Computed values

Within r2SCAN+rVV10, MoF6 adsorbed on chlorinated m-HfO₂(-111) (2.3 terminal Cl/nm², 6.9 bridging Cl/nm²) (in-plane cell area 1.31 nm²) (remark: includes the strain of a crowded layer) is found to have a Δμ per cell on adsorption (positive for positive end outward) of 0.05 e Å, a ΔZPE for adsorption of 0.01 eV and a ΔS_ads (harmonic, 250 °C, 1 bar) of -138 J/(mol K).